Calculated properties

rock-salt MgO, Cr_Mg center, charge-neutral, N↑ − N↓ = 4 by GGA-PBEsol (remark: sensitive to a small gap between the defect's levels) -> stretching force constant between chromium and each of its 4 nearest oxygen atoms 3.6 eV/Å², radial spring constant between chromium and the 5th to 6th closest oxygen atoms 1.7 eV/Å²